PdTi<sub>2</sub>ZrO in I4/mcm by DFT-r2SCAN => average QTAIM charge of Zr 1.51 e, average QTAIM charge of Ti 1.08 e, average QTAIM charge of Pd -2.14 e, average QTAIM charge of O -1.53 e
Ga<sub>9</sub>Fe<sub>3</sub>Y<sub>2</sub> in Cmcm by DFT-r2SCAN => occupation n_4p per Ga atom 2.2, band center ε_4p − E<sub>F</sub> of occupied Ga states -3.71 eV
B<sub>2</sub>CS in I-42d by DFT-r2SCAN => V<sub>zz</sub> at the S nucleus -1.56 ×10²¹ V/m², (V<sub>xx</sub> − V<sub>yy</sub>)/V<sub>zz</sub> at the S site 0.00, S quadrupolar coupling constant C<sub>Q</sub> (absolute value) 2.61 MHz, highest zero-field quadrupole resonance frequency of the S nuclei 1.31 MHz
CrAcSrO<sub>4</sub> in I4mm by r²SCAN+U shifted to the HSE06 gap => direct absorption edge (α = 1 μm⁻¹) 4.46 eV, theoretical onset energy in excess of the band gap E<sub>g</sub> 0.57 eV, direct absorption edge (α = 10 μm⁻¹) 5.53 eV, absorption coefficient at 589 nm from direct transitions 0.00 per μm, ideal solar cell efficiency for a 0.5 μm thick absorber with direct absorption only 0.0 %
ScSbSe in P4/nmm by DFT-r2SCAN => formation energy per atom -1.24 eV/atom
C<sub>18</sub>H<sub>15</sub>Br<sub>2</sub>NO<sub>2</sub> in Pc by r²SCAN+rVV10 shifted to the HSE06 gap => refractive index along the b axis at 589 nm 1.79, principal refractive index at 589 nm (axis inclined 14° to c) 1.94, refractive index at 589 nm in a direction 12° from the a axis 2.07
PdZnF<sub>4</sub> in C2/c by DFT-r2SCAN => ⟨μ<sub>spin</sub>(Pd)⟩ including induced moments 2 μB
MoGa<sub>2</sub>NiO<sub>6</sub> in C2/c by r²SCAN+U => net magnetization 0.00 Bohr magnetons per atom
CoTi<sub>3</sub>C in Cmcm by DFT-r2SCAN => compression modulus 171 GPa
Ca<sub>16</sub>Sr<sub>7</sub>Ba<sub>6</sub> in Fm-3m by DFT-r2SCAN => Sr–Ca nearest-neighbor distance 3.77 Å, Ba–Ca nearest-neighbor distance 4.53 Å
Ru<sub>5</sub>Ca<sub>2</sub>B<sub>4</sub> in Fmmm by DFT-r2SCAN => modulus of elasticity in shear 61.8 GPa, Young's modulus (Y) 165 GPa, Poisson's ratio ν 0.34, ρ<sub>calc</sub> 6.87 g/cm^3, incompressibility K 168 GPa, universal anisotropy 0.86
CoZr<sub>2</sub> in C2/m by DFT-r2SCAN => V<sub>zz</sub> at the Co nucleus -4.73 ×10²¹ V/m², (V<sub>xx</sub> − V<sub>yy</sub>)/V<sub>zz</sub> at the Co site 0.90, Co quadrupolar coupling constant C<sub>Q</sub> (absolute value) 48.0 MHz, highest zero-field quadrupole resonance frequency of the Co nuclei 9.39 MHz
La6YS8 in Fm-3m by r²SCAN+rVV10 => average QTAIM charge of La 1.66 e, average QTAIM charge of Y 1.93 e, average QTAIM charge of S -1.49 e
Ca3InP3 in Pnma by DFT-r2SCAN => splitting of the top two valence bands 0.00 eV
Co<sub>2</sub>TiScSb<sub>2</sub> in Pmn2<sub>1</sub> by DFT-r2SCAN => net magnetization 0.08 Bohr magnetons per atom
Ni<sub>12</sub>MnGe<sub>3</sub> in P4/mmm by DFT-r2SCAN => occupation n_3d per Mn atom 5.7, band center ε_3d − E<sub>F</sub> of occupied Mn states -2.64 eV, occupation n_3d per Ni atom 8.9, band center ε_3d − E<sub>F</sub> of occupied Ni states -2.11 eV, occupation n_4s per Ge atom 1.5, band center ε_4s − E<sub>F</sub> of occupied Ge states -9.83 eV
BaK<sub>2</sub>Rb<sub>3</sub>Br<sub>6</sub> in C2/m by r²SCAN+rVV10 => Ba quadrupolar coupling constant C<sub>Q</sub> (absolute value) 7.06 MHz, highest zero-field quadrupole resonance frequency of the Ba nuclei 3.61 MHz
MgGdCsSe<sub>3</sub> in Cmcm by r²SCAN+rVV10 => m<sub>e</sub>* 18.00 mₑ
Pt<sub>3</sub>Co<sub>2</sub>V<sub>3</sub> in Pmmm by DFT-r2SCAN => V–Pt nearest-neighbor distance 2.62 Å, shortest V–V distance 2.62 Å, Co–Pt nearest-neighbor distance 2.65 Å
Pd<sub>3</sub>Fe in P6<sub>3</sub>/mmc by DFT-r2SCAN => occupation n_3d per Fe atom 6.3, band center ε_3d − E<sub>F</sub> of occupied Fe states -3.97 eV, occupation n_4d per Pd atom 9.4, band center ε_4d − E<sub>F</sub> of occupied Pd states -2.89 eV
CuPd<sub>2</sub>Mg<sub>4</sub> in R-3m by DFT-r2SCAN => bandwidth of hyperbolic dispersion 0.00 eV, mean interband ε″ (800–2500 nm) 44
InMgHo in P-62m by DFT-r2SCAN => second-order elastic constant C<sub>11</sub> 109 GPa, second-order elastic constant C<sub>12</sub> 27.6 GPa, second-order elastic constant C<sub>13</sub> 38.5 GPa, second-order elastic constant C<sub>33</sub> 111 GPa, second-order elastic constant C<sub>44</sub> 58.0 GPa
Sr<sub>3</sub>Sc<sub>2</sub>Se<sub>6</sub>O<sub>18</sub> in R-3c by DFT-r2SCAN => average QTAIM charge of Sr 1.71 e, average QTAIM charge of Sc 2.16 e, average QTAIM charge of Se 2.05 e, average QTAIM charge of O -1.21 e
SrCa6O(PO4)4 in R-3m by DFT-r2SCAN => density-of-states mass of conduction electrons 0.62 mₑ, CB effective density of states at 300 K 1.2e+19 per cm³, ΔE to next CB 1.12 eV, hole effective mass m<sub>p</sub>* 15 mₑ, valence band DOS mass 26 mₑ, effective density of states for holes at T = 300 K 3.4e+21 per cm³